First-principles data

crystal, space group, system, measured, theory, remark, result
intermetallic RuNiGa₂, "P4/mmm, tetragonal", under an applied pressure of 6 GPa, -, PET-OMat-S (machine-learned potential), -, volume 12.8 Å³/atom
sodium gold fluoride NaAuF₄, "I4/mcm, tetragonal", "+2% biaxial strain in (110), no Poisson relaxation", -, DFT-PBEsol, doubtful, hole mass (harmonic mean over directions) 2.321 m_e
intermetallic Ni₂Cu₃Co₃, "P6̄m2, hexagonal", -, -, EAM (force field), -, lowest optical phonon at the zone centre (negative if imaginary) -72.37 cm⁻¹
tungsten nitride WN, "P6₃mc, hexagonal", -, -, vdW-DF, -, density of states within about 0.2 eV of the Fermi level 0.718 states/eV per atom; mean Fermi velocity 3.775 10⁵ m/s
ordered Mg₀.₂₅Cd₀.₁₂₅Zn₀.₆₂₅O, "Cm, monoclinic", -, -, MACE-MPA-0 (machine-learned potential), -, shear modulus (Hill average) 34.79 GPa; Young's modulus (Hill average) 94.87 GPa; Poisson's ratio (Hill average) 0.364; longitudinal speed of sound in a polycrystal 5.712 km/s; transverse speed of sound in a polycrystal 2.644 km/s; elastic Debye temperature 378.6 K
GeIn₂Te₄, -, "nanosheet, with the lattice vectors of GeBi₂Te₄", -, DFT-PBEsol, doubtful, density of states within about 0.2 eV of the Fermi level 0.199 states/eV per atom
C₂SiW, "P3m1, trigonal", -, -, DFT-PBEsol, -, energy of formation 0.23 eV/atom
Ge₂O₆Sn, "C2, monoclinic", -, -, DFT-r2SCAN, doubtful, hole mass (harmonic mean over directions) 4.707 m_e
AlIn₂NP₂, "P3m1, trigonal", -, -, MACE-MPA-0 (machine-learned potential), -, elastic constant C44 26.02 GPa
TiVO4, Imm2, -, -, CHGNet 0.3.0 (machine-learned potential), -, energy relative to the I-4m2 structure -0.29 meV/atom
Ag2InGaSe4, I-4, -, -, DFT-PBEsol, -, elastic constant C44 21.74 GPa; Poisson's ratio (Hill average) 0.370; longitudinal speed of sound in a polycrystal 3.697 km/s; transverse speed of sound in a polycrystal 1.681 km/s; elastic Debye temperature 191.1 K
ordered Cs₀.₅Rb₁.₅Se₃, "Cm, monoclinic", -, -, DFT-PBEsol, -, computed smallest direct gap 0.889 eV
W, Fm-3m, -, W (Im-3m): bulk modulus 323.2 GPa (300 K), GFN1-xTB (tight binding), doubtful: the cell is unstable against strain in DFT, bulk modulus 287 GPa
BaCd2Sb2, P-3m1, on the lattice of BaCd2As2, -, revTPSS, -, computed band gap 0.30 eV
AgGaSSe, -, nanosheet, -, DFT (LDA), -, density of states within about 0.2 eV of the Fermi level 0.733 states/eV per atom
lutetium yttrium gallium oxide LuYGa₂O₆, "Imm2, orthorhombic", with the lattice vectors of LuYAl₂O₆, -, DFT-r2SCAN, -, mean electron mass 0.83 m_e